At the HISS level, chlorine substituting for oxygen in amorphous indium gallium zinc oxide (In:Ga:Zn = 1:4:1) (½Cl₂ and ½O₂ reservoirs, electron chemical potential at the CBM, O site with Ga/Zn/In bonds of 1.91/1.92/2.44 Å in the defect-free cell) (remark: a learned potential made the glass; not checked against measurements; one site in one model) shows a formation energy (charge +1) of 1.77 eV.

At the r2SCAN+rVV10 level, a Cl atom (bonded to Ga of the surface) of the adsorbed product of the step HfCl4 → HfCl3* + Cl* on pristine GaN(101̄0) (adsorbed at an areal density of 1.01/nm²) (remark: the product may have lower forms) shows a bond length Cl-Ga (to the surface) of 2.19 Å and a height above the adsorbate-free surface's top heavy atom of 2.1 Å.

At the rev-vdW-DF2 level, dissociation of adsorbed BH₂OC(CF₃)(CHC(CF₃)(O)) into adsorbed BHOC(CF₃)(CHC(CF₃)(O)) and an adsorbed H atom on the (111) surface of Ir (remark: this method missed its lab check; the saddle has no imaginary mode on a rigid slab; the barrier may be too low, as DFT didn't follow the whole path; the barrier may be far too high, as the path may not begin at the reactant's lowest pose) shows an energy of the transition state relative to the gas-phase reactant of -1.66 eV.

At the rev-vdW-DF2 on r2SCAN+rVV10 geometries level, lone Mo atom on a substrate-free pristine 1T-SnS₂ single layer (remark: not checked against measurements; assumes that the spin changes freely) shows a barrier to pass through the sheet from its deepest site of 3.23 eV.